Calculated properties

BLYP run on CsAu2P (Cmcm) finished: electron effective mass = 0.23 m₀
DFT-PBEsol run on Mg6SSe5 (C2/m) (remark: doubtful) finished: electron effective mass = 0.29 m₀
HISS run on WMoSSe3 (P2_1/m), ultrathin sheet, 4 monolayers finished: electron effective mass = 1.15 m₀
DFT (r2SCAN) run on Rh2As2TeSe (P2_1) finished: electron effective mass = 0.40 m₀